First-principles data

formula  space group  system  functional  remark  result
beta-silicon nitride  -  B substitutional on Si neighboring an Al substitutional on Si, charge -1, spin 1/2, about Cs symmetry, nucleus: N with 3 Si at 1.73 to 1.75 Å, 2.84 Å from the atom with the most spin, mean of 2 alike  HSE06  -  integrated p spin density inside the atomic PAW sphere 0.046 electrons
clean GaAs(001)-β2(2×4)  -  reaction Zn(C2H5)2(g) → ZnC2H5* + C2H5* (dissociative adsorption) at the two atoms of one dimer (bare As and bare As), the dimer is a top one, 2.55 nm² cell  rev-vdW-DF2//r²SCAN+rVV10  not checked against measurements  adsorption energy before reaction (negative if bound) -0.54 eV; energy change on going from the separated reactants to the product -0.99 eV
defective monolayer MoS2 (one top-layer V_S per 16 top S sites)  -  etch step ClF3(g) → ClF2 (near the surface, with no covalent bond to it) + F (on 3 Mo), where the ClF2 is held as an anion (ClF3 breaking its Cl-F bond), 1.40 nm² cell  r²SCAN+rVV10  -  change in the slab's outward dipole per simulation cell from the unreacted surface to the products before desorption -1.06 e Å
dissociation of adsorbed SiH2Br into SiHBr* and H* on Si-terminated Mo5Si3(110)  -  -  rev-vdW-DF2  this method missed its lab check  forward barrier Ea,fwd, referenced to the adsorbed reactant 0.76 eV
bixbyite In2O3  Ia-3  Ga on In's site next to Ga on In's site, charge +1, spin 1/2, on the In site with 6 O at a mean 2.18 Å and the In site with 6 O at a mean 2.19 Å, about C1 symmetry, nucleus: O with 4 In at 2.13 to 2.27 Å, 2.65 Å from the atom with the most spin  HSE06  -  ¹⁷O A-tensor eigenvalue of smallest magnitude 2.21 MHz; ¹⁷O principal hyperfine coupling constant (middle by magnitude) 2.60 MHz; largest-magnitude principal value of the ¹⁷O hyperfine tensor -38.8 MHz; A_iso^core(¹⁷O) 11.7 MHz
atomic I adsorbate on Si-terminated tetragonal MoSi2(112) with a preadsorbed C6H6 density of 1.8 per nm²  -  1.65 nm² cell  optB88-vdW//rev-vdW-DF2  the same calculation in rev-vdW-DF2 missed its lab check on clean surfaces; an adsorbed state may be short-lived  surface binding energy of the adsorbate, Eb (negative if bound) -2.65 eV
Si2N2O  Cmc21  Al on Si's site next to N on O's site, charge 0, spin 1, about C1 symmetry, nucleus: Si with 4 N at 1.69 to 1.75 Å, 1.75 Å from the atom with the most spin  PBEsol on HSE06 geometries  -  spin-up minus spin-down electron count in the atom's Voronoi cell 0.001 electrons
non-crystalline In-Zn oxide of metal composition In:Zn = 1:5  -  H atom (neighbours Zn at 1.63 Å (which has 3 O), Zn at 1.64 Å (3 O); nearest O at 2.41 and 2.53 Å) at interstitial H (charge -1; as H on metal; nearest metals Zn at 1.6 Å, Zn at 1.6 Å, Zn at 2.6 Å, Zn at 2.7 Å and Zn at 2.9 Å)  HSE06 on r²SCAN geometries  such values missed their lab check, which had only other elements; a learned potential made the glass; the structure isn't a minimum in HSE06; usually not the lowest form at this charge; includes a lasting rearrangement of the glass  C_Q (e²qQ/h) of ²H 0.063 MHz; electric field gradient asymmetry parameter 0.62
α-cristobalite SiO2(101) with a single-silanol density of 4.9 nm⁻²  -  reaction O-GaMe2* + N2O → O-GaMe(OMe)* + N2 (oxidant's insertion; following O-H* + GaMe3 → O-GaMe2* + CH4; the grafted Ga is bonded to one O and one OH of the surface), 1.63 nm² cell  r²SCAN+rVV10  -  top of the slab's occupied states referenced to vacuum before the step -6.75 eV; E_LUMO of the slab vs. vacuum (before the step) -1.49 eV; change in outward electric dipole moment per cell on forming the activated complex from the unreacted surface 0.16 e Å; TS partial charge on the reacting Ga atom (Hirshfeld partitioning) 0.45 e
interstitial O near the interface of amorphous HfO2 on amorphous In2O3  -  2.4 Å into the amorphous HfO2 from interface 1, bonded to 1 Hf + 2 O at charge +2, bonded to 2 Hf + 2 In at charge -2  HSE06  one site in one model; the defect moves or rebonds away from this site; this method missed its lab check  Fermi contact coupling of 17O at the atom carrying the most spin, charge state -1 -79.2 MHz
amorphous In-Ga-Zn oxide (In:Ga:Zn = 2:1:3)  -  Zn atom (bonded to 4 O; 3.94 Å from the defect) at an O vacancy (charge 0; the missing O was bonded to 2 In and 1 Zn; nearest metals In at 1.7 Å, In at 2.2 Å, Zn at 2.4 Å, In at 3.0 Å and In at 3.1 Å)  r²SCAN  such values missed their lab check; a learned potential made the glass  nuclear quadrupole coupling constant C_Q of ⁶⁷Zn -13.6 MHz; electric field gradient asymmetry parameter 0.52
(111) MgO/ZnO superlattice in the rock-salt structure  -  3 and 1 cation planes in turn, stress-free, space group R-3m  r²SCAN+rVV10  not checked against measurements  average Mg–ligand bond length 2.094 Å; d_min of Mg bonds 2.084 Å; ECN of Mg 6; largest deviation of Mg from its ideal lattice site 0.01 Å; average Zn–ligand bond length 2.129 Å; d_min of Zn bonds 2.129 Å
w-aluminum nitride  -  Ni substitutional on Al, charge -2, 1 unpaired electron  r²SCAN  -  distance of the nickel atom from its nominal lattice position 0.29 Å
amorphous In-Ga-Zn oxide (In:Ga:Zn = 2:3:1)  -  O atom (bonded to 3 In and 1 Ga; 2.96 Å from the defect) at an O vacancy (charge +2; the missing O was bonded to 2 In and 2 Ga; nearest metals Ga at 2.4 Å, In at 2.5 Å, Ga at 2.6 Å, In at 2.9 Å and In at 3.6 Å)  HSE06 on r²SCAN geometries  such values missed their lab check; a learned potential made the glass  NQCC C_Q for ¹⁷O 3.48 MHz
InGaZnO4 (amorphous, 6.9 surface OH per nm²)  -  C atom (in C3H10NOSn; bonded to 3 H and Sn) of the adsorbed product of the step O-SnMe(NMe2)2* + H2O → O-SnMe(NMe2)(OH)* + HNMe2 (earlier: SnMe(NMe2)3 binds at O-H and loses NMe2 as HNMe2), coverage 0.86 per nm²  PBEsol ΔSCF on r²SCAN+rVV10 geometries  its lab check passed, but had no case like this; one small patch, and a learned potential made the glass; the surface is metastable, as it has a lower form; the product may have lower forms  EB(C 1s) (adsorbate-free surface E_vac = 0, calibrated to one experimental line) 289.69 eV
unmodified molybdenum (110)  -  ordered monolayer of the alcohol C4H10O (R-OH → RO* + ½ H2, R = butyl), 4.09 molecules per nm², 2 per cell  BEEF-vdW on rev-vdW-DF2 geometries  this kind of calculation missed its lab check; such changes were mostly too negative  work function shift relative to the uncoated surface -1.85 eV
amorphous Ga-Zn oxide (Ga:Zn = 1:1)  -  O atom (bonded to 2 Ga and 1 Zn at 1.81 to 1.93 Å), defect-free, quenched sample 8  r²SCAN  such values missed their lab check; a learned potential made the glass  NQCC C_Q for ¹⁷O 5.86 MHz; electric field gradient asymmetry parameter 0.23
(0001)-oriented α-Al2O3 with its surface hydroxylated to 15.3 bridging OH per nm²  -  C atom (in a molecule with no bond to the surface; bonded to 3 H and N; one of 4 alike) of intact adsorbed Mo(NtBu)2(NMe2)2, coverage 0.73 per nm²  r²SCAN on r²SCAN+rVV10 geometries  -  atoms-in-molecules (AIM) charge on C in the ground state 0.33 e; Bader charge of C with the core hole (hole charge included) -0.77 e; number of electrons gained by the adsorbate on core-hole formation from Bader analysis, which overestimates the charge transfer 0.06; range of initial-state C 1s core-level shifts among like atoms (max − min) 0.25 eV
non-crystalline In-Ga oxide of metal composition In:Ga = 1:2  -  In atom (bonded to 5 O at 2.06 to 2.22 Å), defect-free, quenched sample 5  r²SCAN  such values missed their lab check, which had only other elements; a learned potential made the glass; the sign means little, as η is near 1  ¹¹⁵In C_Q -134 MHz; electric field gradient asymmetry parameter 0.94
Si0.5Ge0.5(100)-(2×1):H (one H per dimer atom)  -  etch step (*Ge)(*Si)(*SiH)GeH + HF(g) → (*Si)(*SiH)GeHF + *GeH (HF breaking the Ge-Ge back bond), at the Ge that starts bonded to H at 1.54, Si at 2.40, Si at 2.46 and Ge at 2.44 Å, whose 2.44 Å bond breaks, 1.22 nm² cell  transition-state theory on HSE06-D3(BJ)//r²SCAN+rVV10  r2SCAN+rVV10 missed its lab check on barriers; one random arrangement of the alloy  log10 of the forward rate per vacant site (s⁻¹) from the gas at a reactant partial pressure of 1 Torr and 25 °C -24.5; log10 of the forward rate per vacant site (s⁻¹) from the gas at a reactant partial pressure of 1 Torr and 250 °C -12.6; log10 of the forward rate per vacant site (s⁻¹) from the gas at a reactant partial pressure of 1 Torr and 600 °C -6.2; log10(k/s⁻¹) for barrier crossing from the adsorbed state at 25 °C -18.4; log10(k/s⁻¹) for barrier crossing from the adsorbed state at 250 °C -5.4
solid AlCe(OtBu)7  -  molecular crystal, space group R3, 1 formula unit per primitive cell  r²SCAN-D4//rev-vdW-DF2  the same calculation in rev-vdW-DF2 missed its lab check on differences between like compounds; melting and decomposition are ignored; this method overstates metal-organics' vapor pressures, on average over tenfold  log10(p_vap/Pa) at 25 °C -3.8; log10(p_vap/Pa) at 175 °C 3.6; log10(p_vap/Pa) at 225 °C 5.0; log10(p_vap/Pa) at 275 °C 6.2; sublimation temperature at 1 Torr vapor pressure 407 K
non-crystalline In–Ga–Zn oxide with [In]:[Ga]:[Zn] = 5:1:6  -  In atom (neighbours O at 2.01, 2.06, 2.11 and 2.16 Å; nearest metal Zn at 2.92 Å; 2.59 Å from the defect) at an O vacancy (charge +2; the missing O was bonded to 2 In and 1 Ga; nearest metals Ga at 1.8 Å, In at 2.4 Å, In at 2.6 Å, Zn at 3.2 Å and In at 3.5 Å)  r²SCAN  such values missed their lab check, which had only other elements; a learned potential made the glass; the sign means little, as η is near 1  ¹¹⁵In C_Q -347 MHz; electric field gradient asymmetry parameter 0.93
monoclinic gallium(III) oxide  -  vacancy on the O sublattice neighboring a vacancy on the O sublattice, charge +1, spin 1/2, on the O site with 3 Ga at a mean 1.91 Å and the O site with 3 Ga at a mean 1.87 Å, about C1 symmetry, nucleus: Ga with 5 O at 1.90 to 2.03 Å, 3.42 Å from the atom with the most spin  r²SCAN on HSE06 geometries  this charge is never the stable one; the isotropic part lacks core polarization; in a test radical the isotropic part was over 25% off the all-electron value  gallium-69 contact hyperfine constant 52.7 MHz; dipolar hyperfine coupling T(⁶⁹Ga) (A∥ = A_iso + 2T) 5.02 MHz
ruthenium aluminide (RuAl)  Pm-3m  randomly distributed Re_Al substitutional defects, 2.8 per 100 lattice sites, or 6% of the Al sites  PBEsol  -  minimum Re–Re nearest-neighbor distance 3.10 Å; smallest separation between any rhenium atom and its nearest aluminum neighbour 2.89 Å; smallest separation between any rhenium atom and its nearest ruthenium neighbour 2.50 Å; minimum Al–Al nearest-neighbor distance 2.90 Å; smallest separation between any aluminum atom and its nearest ruthenium neighbour 2.54 Å; minimum Ru–Ru nearest-neighbor distance 2.94 Å